Simulation summary

ReSeTe, two-dimensional crystal by r2SCAN (remark: doubtful) => work function 3.56 eV
rhombohedral Al₂C₃Ta₅ in R3̄m by optB88-vdW (remark: doubtful: it includes the strain energy of another functional's geometry) => formation energy -0.66 eV per atom
trigonal NbW₂ in P3̄m1 by PBEsol => volume 16.7 Å³ per atom
orthorhombic Mn₂PdPt in Pmmm by MACE-MPA-0 (machine-learned potential) (remark: not the ground state) => lowest optical phonon at the zone centre (negative if imaginary) 104.3 cm⁻¹
tetragonal F₂NbSe in P4/mmm by SevenNet-l3i5 (machine-learned potential) => elastic constant C44 22.27 GPa, Poisson's ratio (Hill average) 0.320, longitudinal speed of sound in a polycrystal 6.101 km/s, transverse speed of sound in a polycrystal 3.138 km/s, elastic Debye temperature 376.2 K
hexagonal Mo₃SnTe₈ in P6̄m2 by LDA (remark: doubtful: it includes the strain energy of another functional's geometry) => formation energy -0.18 eV per atom
Al4AsPS3 in P-6m2 by MACE-MPA-0 (machine-learned potential) => formation energy -0.40 eV per atom
CaCu5-type LaNi5 in P6/mmm, +1.5% biaxial strain in the (11-20) plane by PBEsol => lattice constant a 4.953 Å, lattice constant c 3.977 Å, density 8.626 g/cm³, mean distance to the nearest neighbour 2.500 Å, shortest distance from Ni to its first shell of neighbours 2.422 Å, longest distance from Ni to its first shell of neighbours 2.476 Å; vs experiment: unstrained LaNi5 (CaCu5 type, P6/mmm): a = 5.014, c = 3.983 Å; unstrained LaNi5 (P6/mmm): density = 8.3 g/cm³